Computed values

1. InN:C (P6_3mc, N_C = 8.9×10²⁰ cm⁻³, substitutional on 2.78% of the In sublattice), q = 0 dopants in a periodic supercell, undoped-host r2SCAN lattice parameters, site symmetry C_s, scalar-relativistic: DFT (r2SCAN) (remark: the same calculation in HSE06 missed its lab check) increase in the absorption threshold energy on adding the same number of electrons to the undoped host in jellium 1.728 eV, optical effective mass of the undoped host with the same number of electrons added in a jellium background 0.427 m0, bare free-carrier plasmon energy of the impurity-free host with the same number of added electrons in jellium 1.70 eV
2. normal spinel magnesium aluminum oxide, Ca replacing Al (Ca_Al): DD-RSH-CAM (remark: a lower state may be missing; the host's gap may be too wide; this method missed its lab check) donor level (0/+1) above E_v 1.91 eV, donor level (0/+1) below E_c 7.33 eV, acceptor level (-1/0) above E_v 2.37 eV, acceptor level (-1/0) below E_c 6.87 eV
3. V_O + H near the interface of a-La2O3 on a-SiO2, d_int = 1.8 Å (in a-La2O3, from interface #1): hybrid DFT (HSE06) (remark: one site in one model; a nearby site is lower; a lower state of another sort isn't counted; not checked against measurements) E_b(H) at constant q = +1 (vs. free H atom, E_b > 0 means bound) 3.52 eV
4. decomposition of surface-bound MoOCl4 to surface-bound MoCl4 and O on Mo(321) with 7.2 coadsorbed Cl atoms per nm², simulation cell of 1.11 nm² in the surface plane: harmonic transition-state theory on rev-vdW-DF2 (remark: this method missed its lab check on clean surfaces' barriers; the layer rearranges into a higher form than its reference, and a lower one may exist; an adsorbed state may be short-lived; it may split as it lands; further bonds break past the saddle) log₁₀(k_−1/s⁻¹), reverse step, per site with θ = 1 for each reacting adsorbate, T = 300 °C -0.8
5. overlayer of AlCl on Al-terminated Ni2Al3(10-11), simulation cell of 1.21 nm² in the surface plane: rev-vdW-DF2 (remark: not checked against measurements; at best metastable in rev-vdW-DF2) average adsorption energy per adsorbate at a coverage of 10.8 nm⁻² (negative if bound) -1.80 eV
6. gaseous MoO(OH), name: hydroxooxomolybdenum: binary-encounter-Bethe (BEB) theory on G0W0 levels//ωB97X-D3(BJ) (remark: not checked against measurements) total ionisation cross section σ_ion for 10 eV electrons 0.270 Å², total ionisation cross section σ_ion for 12 eV electrons 0.702 Å², total ionisation cross section σ_ion for 15 eV electrons 1.85 Å², total ionisation cross section σ_ion for 20 eV electrons 3.78 Å², total ionisation cross section σ_ion for 30 eV electrons 6.27 Å², total ionisation cross section σ_ion for 50 eV electrons 8.36 Å²
7. single Al adatom on single-layer WSe2 with its in-plane lattice constant expanded by 1.5% in both directions: transition-state theory on PBEsol with r²SCAN+rVV10's prefactor (remark: the same calculation in r2SCAN+rVV10 missed its lab check on barriers) hop frequency per pathway in the easiest direction at 25 °C 1.3e+09 s⁻¹, hop frequency per pathway in the easiest direction at 100 °C 8.1e+09 s⁻¹, hop frequency per pathway in the easiest direction at 250 °C 6.5e+10 s⁻¹, hop frequency per pathway in the easiest direction at 400 °C 2.1e+11 s⁻¹
8. WO3 [P21/c], Sr on W's site: DFT (r2SCAN) net atomic charge of Sr from Bader analysis, defect charge state +4 1.75 e, net atomic charge of Sr from Bader analysis, defect charge state +2 1.71 e, net atomic charge of Sr from Bader analysis, defect charge state 0 1.70 e, net atomic charge of Sr from Bader analysis, defect charge state -2 1.67 e, net atomic charge of Sr from Bader analysis, defect charge state -4 1.65 e
9. Si2N2O on Si(001), O vacancy (charge 0; 0.5 Å into the amorphous Si2N2O from the interface; nearest its centre are Si at 1.3 Å, Si at 1.3 Å and O at 2.0 Å) in a stack: PBEsol on HSE06 geometries (remark: atoms' shifts narrowly missed their lab check; one small model of the interface) initial-state ΔBE(Si 2p) due to the defect (single atom, lower ΔBE of 2 site types 1.3 Å from defect center) -0.26 eV, initial-state contribution to the defect-induced Si 2p binding-energy shift ΔE_B of an individual atom 1.3 Å from the defect center (algebraically higher of 2 distinct shifts at that distance) 0.02 eV, defect-induced initial-state ΔE_B(O 1s) for one atom at a distance of 2.0 Å from the defect center 0.08 eV, defect-induced initial-state ΔE_B(N 1s) for one atom at a distance of 2.4 Å from the defect center 0.24 eV, defect-induced initial-state ΔE_B(N 1s) for one atom at a distance of 2.5 Å from the defect center 0.22 eV, defect-induced initial-state ΔE_B(N 1s) for one atom at a distance of 2.8 Å from the defect center 0.05 eV
10. a-Si3N4 slab carrying 4.3 F and 4.3 NH per nm² of surface, etch step (*N)2(*NH)SiF + COF2(g) → (*N)2SiF2 + *NH(COF) (COF2 breaking the Si-N back bond (to *NH)), reacting Si: initial d(Si-F) = 1.59 Å, d(Si-N) = 1.69, 1.80, 1.84 Å, 1.69 Å bond broken, 1.16 nm² supercell: rev-vdW-DF2//r²SCAN+rVV10 (remark: not checked against measurements; its edge-sharing tetrahedra may be unusually reactive; one patch of a glass that a learned potential made; one site of one small amorphous model; other bonds change too; the path runs on past a lower adduct; the surface is metastable, as it has a lower form) ΔE_rxn from isolated reactants to product 0.86 eV
11. silicon carbide [P6_3mc, hexagonal], substitutional Cr on the Si site at the C core of the basal 90° Shockley partial dislocation, 4H polytype, Burgers vector 1/3⟨1-100⟩, line along ⟨11-20⟩, glide plane (0001), core structure: glide set, with the single-period reconstruction, one defect per 12.3 Å of line: HSE06 on r²SCAN geometries (remark: the same calculation in r2SCAN missed its lab check in Si) defect–dislocation interaction energy, attraction counted as positive, Fermi energy 0.51 eV above the valence band edge 1.00 eV, defect–dislocation interaction energy, attraction counted as positive, Fermi energy 2.61 eV above the valence band edge 1.08 eV
12. wurtzite AlN [P63mc], Si on Al's site next to Y on Al's site, charge +1, C1 symmetry, atom: the defect's Si, with 4 N as neighbours: DFT (r2SCAN) Einstein frequency along the stiffest axis (all other atoms fixed) 588 1/cm, second-highest vibrational wavenumber from the single-atom partial Hessian (all other atoms frozen) 559 1/cm, Einstein wavenumber along the softest principal axis (all other atoms fixed) 529 1/cm
13. clean W(110), one impact of a neutral 50 eV Ar atom, incident perpendicular to a 0 K slab, targeted 0.1 Å from the middle of the widest opening between the top atoms, undeflected path passing 1.57 Å from one top W atom and 1.73 Å from another, depths positive below and negative above the uppermost host atom: r²SCAN molecular dynamics (remark: one trajectory, not a mean) increase in potential energy at t = 0.8 fs -0.02 eV, increase in potential energy at t = 5 fs 0.05 eV, increase in potential energy at t = 9.2 fs 0.49 eV, increase in potential energy at t = 13.4 fs 1.89 eV, increase in potential energy at t = 17.8 fs 5.69 eV, increase in potential energy at t = 22.4 fs 16.73 eV
14. electron-impact cracking of W(CO)3(PH3) gas to W(CO)3⁺ + PH3 + 2e⁻: CCSD(T)//ωB97X-D3(BJ) (remark: not checked against measurements) 0 K thermochemical threshold energy 9.62 eV
15. monoclinic hafnia [P2_1/c, monoclinic], W replacing Hf neighboring Mg replacing Hf (W_Hf–Mg_Hf), charge -2, spin 1, about C1 symmetry, nucleus: W with 7 O at 1.96 to 2.22 Å, part of the defect and with the most spin: DD-PBE0 on HSE06 geometries net unpaired spin inside the atomic Voronoi polyhedron 1.489 electrons
16. gas-phase ligand-exchange reaction BBr3 + BCl3 → BBr2Cl + BBrCl2: transition-state theory with Eckart tunneling on ωB97M-V//ωB97X-D3(BJ) (remark: not checked against measurements) decadic logarithm of the reaction rate constant in cm³ per molecule per second at 100 °C in the high-pressure limit -23.2, decadic logarithm of the reaction rate constant in cm³ per molecule per second at 200 °C in the high-pressure limit -21.4, decadic logarithm of the reaction rate constant in cm³ per molecule per second at 300 °C in the high-pressure limit -20.2, decadic logarithm of the reaction rate constant in cm³ per molecule per second at 400 °C in the high-pressure limit -19.3
17. V_O + H near the interface of a-ZrO2 on a-Al2O3, d_int = 5.2 Å (in a-Al2O3, from interface #1): hybrid DFT (HSE06) (remark: one site in one model; its depth differs with its charge) total spin magnetization in charge state -1 0.00 μB, d(H–Al), shortest bond of the H atom, q = -1 1.579 Å, atomic charge of H in the intrinsic atomic orbital basis, charge state -1 -0.22 e
18. zinc blende ZnSe, Sc replacing Zn (Sc_Zn), most stable configuration of each charge state: DFT (r2SCAN) (remark: not checked against measurements) triply degenerate eigenvalue of the elastic dipole tensor (q = +1, E_F = E_v, > 0 for dilatation of the crystal) 6.0 eV
19. amorphous Ga-Zn oxide (Ga:Zn = 5:1), O atom (bonded to 4 Ga; 3.14 Å from the defect) at an O vacancy (charge 0; the missing O was bonded to 3 Ga; nearest metals Ga at 1.5 Å, Ga at 1.7 Å, Ga at 2.9 Å, Ga at 3.0 Å and Zn at 3.5 Å): DFT (r2SCAN) (remark: not checked against measurements; a learned potential made the glass; with the core hole its sign may differ) initial-state O 1s core-level binding energy shift relative to the O average in the defect-free film 0.06 eV, initial-state oxygen 1s core-electron binding energy minus that of the same atom without the defect -0.22 eV
20. amorphous In-Ga oxide (In:Ga = 1:1), O atom (bonded to 2 In and 1 Ga; to 2 In and 2 Ga without the defect; 1.68 Å from the defect) at interstitial H (charge +1; as a hydroxyl; nearest metals Ga at 2.5 Å, In at 2.7 Å, In at 2.7 Å, Ga at 2.8 Å and In at 3.1 Å): DFT (r2SCAN) (remark: such values missed their lab check; a learned potential made the glass) C_Q(¹⁷O) 3.15 MHz, quadrupolar asymmetry 0.40
21. indium zinc oxide (amorphous, 2 In per 1 Zn), O atom (of a hydroxyl; neighbours In at 2.25 Å (which has 6 O), In at 2.26 Å (5 O), In at 2.39 Å (6 O); H at 0.988 Å; 0.99 Å from the defect) at interstitial H (charge -1; as a hydroxyl; nearest metals In at 2.6 Å, In at 2.8 Å, In at 2.8 Å, In at 2.8 Å and In at 3.2 Å): DFT (r2SCAN) (remark: not checked against measurements; a learned potential made the glass; it may ionize in a larger cell; metals trap two of the electrons, and in HSE06 such forms are almost never as stable as charge +1; includes a lasting rearrangement of the glass; without the cell's charged background, about 0.2 eV higher per unit of positive charge; with the core hole its sign may differ) initial-state O 1s core-level binding energy shift relative to the O average in the defect-free film 0.41 eV, initial-state oxygen 1s core-electron binding energy minus that of the same atom without the defect 0.18 eV
22. RhF6 + CH3C(O)OH → Rh(CH3C(O)O)F5 + HF (protonolysis, gas phase): ωB97X-D3(BJ) first reactant's reacting Rh–F bond length 1.81 Å, MBO of the reacting Rh–F bond in reactant 1 0.90, atomic charge of Rh in the first reactant from Hirshfeld population analysis 1.05 e, H–O interatomic distance for the bond undergoing reaction in the second reactant 0.97 Å, MBO of the reacting H–O bond in reactant 2 0.95
23. ZrF4 in the amorphous phase, reaction Zr(C2H5)* + F* + Zn(C2H5)2(g) → Zr(C2H5)2* + ZnF(C2H5)(g) at a top Zr atom (originally bonded to 6 F), lateral cell area of 1.39 nm²: RPBE//r²SCAN+rVV10 (remark: not checked against measurements; one site of one small amorphous model) ΔE of ligand uptake 1.37 eV
24. indium gallium oxide (amorphous, 1 In per 5 Ga), O atom (bonded to 3 Ga; 3.70 Å from the defect) (the higher in coupling of 2 such) at an O vacancy holding one H (charge -1; as H on metal; the missing O was bonded to 4 Ga; nearest metals Ga at 1.4 Å, Ga at 1.8 Å, Ga at 2.3 Å, Ga at 2.5 Å and Ga at 3.3 Å): DFT (r2SCAN) (remark: such values missed their lab check; a learned potential made the glass; it may ionize in a larger cell; metals trap two of the electrons, and in HSE06 such forms are almost never as stable as charge +1) C_Q(¹⁷O) 5.82 MHz, quadrupolar asymmetry 0.20